Simulation summary

Compound; Symmetry; System; Theory; Remark; Result
Fe9HfNb2; R-3m; Zr atom occupying a Nb lattice site, on 1 of 6 sublattice sites; DFT-r2SCAN; -; "density of states within about 0.4 eV of the Fermi level 0.677 states/eV per atom; spin polarisation near the Fermi level 2.16 %; net spin moment of the cell 55.45 μB; largest spin moment on one atom 2.608 μB"
Ge2SiSn; P3m1; -; DFT (LDA); -; density of states within about 0.4 eV of the Fermi level 0.126 states/eV per atom
AlAu4MgZn2; R-3m; Pb atom occupying an Al lattice site, on 1 of 4 sublattice sites; vdW-DF2; doubtful: it includes the strain energy of another functional's geometry; substitution energy 0.90 eV
B12CaSn; Fm-3m; neutral interstitial Sn, periodic cell with 56 atoms; DFT-HSE06; -; calculated gap between filled and empty levels 0.000 eV
SnTaTe6Zr; P1; -; MVS; -; density of states within about 0.4 eV of the Fermi level 0.331 states/eV per atom
TaW4 (100); I4/m; 10.7 Å thick film; DFT (LDA); doubtful: it includes the strain energy of another functional's geometry; surface energy 4.22 J/m²
InSnTe; R-3m; sheet, 1 layer; HSE06+D3(BJ); -; calculated smallest direct gap 0.861 eV
Hf4Se10Zr; C2/m; ultrathin sheet, 1-layer; rVV10; -; cleavage energy 0.38 J/m²
ZrTi3Ge2; I4mm; (100) surface, 7.4 Å film; r²SCAN+SOC; -; work function 3.81 eV
AsGa2In3P4; I-4m2; Zn atom occupying an In lattice site (next to 2 As and 2 P), on 1 of 9 sublattice sites; DFT-HSE06; doubtful: it includes the strain energy of another functional's geometry; substitution energy 0.79 eV
Bi4O11V2; P-1; neutral O monovacancy (site 4 of 6), supercell size: 34 atoms, reference: pure elements; DFT-PBEsol; -; formation energy 5.29 eV
Mg3Si2; P4/mbm; neutral Kr interstitial, Si-rich case, periodic cell with 40 atoms; DFT (LDA); doubtful: it includes the strain energy of another functional's geometry; formation energy 3.48 eV
Sc3PtGa2Al3; P-62m; neutral Sc-on-Al antisite, 27-atom cell, from the pure elements; r²SCAN+SOC; doubtful: it includes the strain energy of another functional's geometry; formation energy 1.14 eV
GeV7; Pm-3; -; AM05; -; density of states within about 0.4 eV of the Fermi level 1.061 states/eV per atom
B2 AlOs (110); -; 10.6 Å thick film; DFT-r2SCAN; -; "mean distance to the nearest neighbour 2.582 Å; distance between the film's outermost nuclei 8.552 Å; shortest distance between two atoms 2.570 Å"
Br2Cl4Rb2Zr; C2/m; -; DFT-HSE06; -; formation energy -2.04 eV per atom
CaY3; P63/mmc; (0001) surface, 11.4 Å film; DFT-r2SCAN; -; density of states within about 0.2 eV of the Fermi level 2.667 states/eV per atom
C2HgIKN2; Cmcm; Ba atom occupying a K lattice site, on 1 of 6 sublattice sites; DFT-r2SCAN; doubtful; calculated widest gap near the Fermi level 2.833 eV
CaGeTa (101); P4/nmm; 7.2 Å thick film; DFT-PBEsol; -; calculated band gap 0.00 eV
BrCl3Cs4; I4/mmm; neutral antisite Cl on the Br sublattice, supercell size: 32 atoms, reference: pure elements; DFT (LDA); doubtful: it includes the strain energy of another functional's geometry; formation energy -0.22 eV
In3SSe2; P3m1; As atom occupying a Se lattice site (site 1 of 4), on 1 of 12 sublattice sites; M08-HX; doubtful; "calculated widest gap near the Fermi level 2.008 eV; calculated gap between filled and empty levels 2.008 eV"
Co2MoSi3Ti3 (010); Amm2; 5.4 Å thick film; PBEsol+SOC; -; work function 4.11 eV
GeKLaSe4; P21; neutral La monovacancy, periodic cell with 28 atoms; DFT-r2SCAN; -; "mean outward shift of the defect site's first shell of neighbours 0.010 Å; largest shift of a host atom 1.405 Å"
NbO5W; C2/c; -; DFT-PBEsol; -; calculated band gap 0.00 eV
BaCaZn; -; thin film exposing the (110) face, approx. thickness 11 Å, Eu instead of the outermost Ba; DFT-PBEsol; -; "spin polarisation near the Fermi level 9.37 %; largest spin moment on one atom 6.952 μB"
IrLi5O4; C2/m; neutral Li monovacancy (site 2 of 3), supercell size: 30 atoms, reference: pure elements; DFT-PBEsol; doubtful; formation energy 2.43 eV
CsLiI2; P4/nmm; (001) surface, 10.5 Å film; PBEsol+SOC; -; calculated smallest direct gap 3.626 eV
Al2AsIn3P4 (100); Imm2; 8.1 Å thick film; HSE12; -; ionization potential 5.93 eV
In2N4ScY; C2/m; neutral Cu interstitial, periodic cell with 32 atoms; DFT-HSE06; -; "calculated widest gap near the Fermi level 1.728 eV; calculated gap between filled and empty levels 0.000 eV"
AuC2CuV4 (11-20); P-6m2; 7.2 Å thick film; DFT-r2SCAN; -; "mean distance to the nearest neighbour 2.101 Å; distance between the film's outermost nuclei 6.230 Å; shortest distance between two atoms 1.879 Å"
Ag2Pd3Pt; -; thin film exposing the (001) face, approximately 8 Å thick, indexed in the unit cell of the ordered structure; DFT-PBEsol; -; calculated band gap 0.00 eV
Cu4MgTi; F-43m; neutral Cu monovacancy, supercell size: 24 atoms, reference: pure elements; DFT (LDA); doubtful: it includes the strain energy of another functional's geometry; formation energy 1.53 eV